{"compound": "the reaction Rh(acac)(cod)* + O* → Rh(cyclo[CH2CH2CHCHCH2CHCHCH])(acac)* + OH* on Rh(211) precovered with 7.9 O per nm²", "system": "1.78 nm² cell, acac: acetylacetonate, cod: 1,5-cyclooctadiene", "method": "rev-vdW-DF2", "remark": "the layer rearranges into a higher form than its reference, and a lower one may exist", "C–H distance in the transition state, breaking bond [Å]": 1.39, "length of the forming H-O bond in the transition state [Å]": 1.30, "modulus of the imaginary harmonic frequency of the transition structure on a rigid slab [cm^-1]": 1341, "transition-state net Bader charge of the adsorbate [e]": 0.32, "ZPE correction to E_a,fwd [eV]": -0.16}